compound & symmetry & case & functional & remark & substitution energy [eV] \\
\hline
CaO8Ta2Zr & #5 & tungsten substitutional on tantalum (W_Ta) (site 2 of 2), 1 out of 4 & DFT (PBEsol) & doubtful & 3.47 \\
ordered Ga0.5Al0.5P & #160 & sulfur substitutional on phosphorus (S_P) (next to 3 Al and 1 P), 1 out of 14 & MACE-MPA-0 (machine-learned potential) & - & -0.27 \\
Al2CuS4 & - & tin substitutional on aluminum (Sn_Al) (4-fold site) in a sheet, 1 out of 8 & MACE-MPA-0 (machine-learned potential) & - & 2.73 \\
ordered Ta0.8Nb0.2C & #12 & titanium substitutional on tantalum (Ti_Ta) (site 2 of 2), 1 out of 12 & DFT (PBEsol) & - & -0.86 \\
CdHgTe2 & P3m1 & Au substituting for Hg, 1 in 9 & DFT (PBEsol) & - & 0.70 \\
Sn3GeO8 & Immm & H substituting for O (site 1 of 3), 1 in 16 & DFT (PBEsol) & - & 4.14 \\
TiSb2 & I4/mcm & Mo substituting for Ti, 1 in 8 & DFT (PBEsol) & - & 1.51 \\
tetragonal Si2W & #139 & niobium substitutional on tungsten (Nb_W), -0.5% (001) epitaxial strain, dopant fraction 1/9 & DFT (PBEsol) & - & -0.44 \\
Cu2Al5 & P-1 & Ga substituting for Al (next to 8 Al and 4 Cu), 1 in 25 & DFT (LDA) & - & 0.17 \\
ordered Sn0.5Si0.5O2 & #65 & indium substitutional on tin (In_Sn), 1 out of 4 & MACE-MPA-0 (machine-learned potential) & - & 1.09 \\
cubic Hf3N4 & - & carbon substitutional on nitrogen (C_N), 1 out of 16 & DFT (PBEsol) & - & 3.54 \\
Al2Ga3InSb6 & #157 & silicon substitutional on gallium (Si_Ga), 1 out of 9 & DFT (PBEsol) & doubtful & 1.03 \\
F2HNa & #140 & calcium substitutional on sodium (Ca_Na), 1 out of 8 & BLYP+D3 & - & 0.16 \\
C6Si5Sn & #146 & nitrogen substitutional on carbon (N_C) (site 4 of 4), 1 out of 12 & DFT (PBE) & - & 0.77 \\
CoNi3Si8 & #47 & copper substitutional on nickel (Cu_Ni) (site 2 of 2), 1 out of 6 & PET-OMat-S (machine-learned potential) & - & 1.70 \\
O6RuSr2Ti & #123 & scandium substitutional on strontium (Sc_Sr), 1 out of 8 & PET-OMAD-S (machine-learned potential) & - & 1.01 \\
CuPSr & #194 & selenium substitutional on phosphorus (Se_P), 1 out of 8 & revPBE & doubtful: it includes the strain energy of another functional's geometry & -0.10 \\
WSeTe & P63mc & I substituting for Te, 1 in 8 & MACE-MPA-0+D3(BJ) (machine-learned potential) & - & 0.08 \\
SnSi7 & P-43m & Bi substituting for Si (next to 4 Si), 1 in 28 & r²SCAN+rVV10+SOC & doubtful: it includes the strain energy of another functional's geometry & 1.61 \\
ordered SnSe0.5S1.5 & #166 & tellurium substitutional on sulfur (Te_S), 1 out of 12 & PET-OMat-S (machine-learned potential) & - & 0.61 \\
PtPdSi & I-4m2 & Cu substituting for Pd, 1 in 8 & DFT (PBEsol) & - & 1.11 \\
nitratine (NNaO3) & - & mercury substitutional on sodium (Hg_Na), 1 out of 8 & PET-OMat-S (machine-learned potential) & - & 4.15 \\
Mo2STe3 & P3m1 & As substituting for Te (site 3 of 3), 1 in 12 & r²SCAN+rVV10 & - & 0.33 \\
Cd3S5TeZn3 & #156 & aluminum substitutional on zinc (Al_Zn) (site 1 of 3), 1 out of 9 & PBE+D3(BJ) & doubtful: it includes the strain energy of another functional's geometry & 0.56 \\
GeSiSn & #164 & phosphorus substitutional on silicon (P_Si), 1 out of 8 & DFT (PBE) & doubtful: it includes the strain energy of another functional's geometry & 0.33 \\
Ge2CSi7 & P1 & Al substituting for Ge (site 2 of 2), 1 in 8 & DFT (r2SCAN) & - & 0.82 \\
In2Pt & #225 & aluminum substitutional on indium (Al_In), 1 out of 16 & DFT (PBE) & - & -0.31 \\
ordered Hf0.25Zr0.5Ti0.25Si & #6 & tungsten substitutional on zirconium (W_Zr) (site 1 of 2), 1 out of 8 & DFT (PBE) & - & 2.02 \\
GaLu3O6 & #148 & cadmium substitutional on gallium (Cd_Ga) (site 2 of 2), 1 out of 4 & MACE-MPA-0 (machine-learned potential) & - & 3.48 \\
Al4CoCu2Ir & #35 & palladium substitutional on copper (Pd_Cu), 1 out of 8 & DFT (PBEsol) & - & -1.08 \\
CdCu2Zr & #225 & zinc substitutional on copper (Zn_Cu), 1 out of 16 & DFT (PBE) & - & -0.04 \\
ordered AlP0.5As0.5 & #115 & nitrogen substitutional on phosphorus (N_P), 1 out of 8 & LAK & doubtful: it includes the strain energy of another functional's geometry & 0.30 \\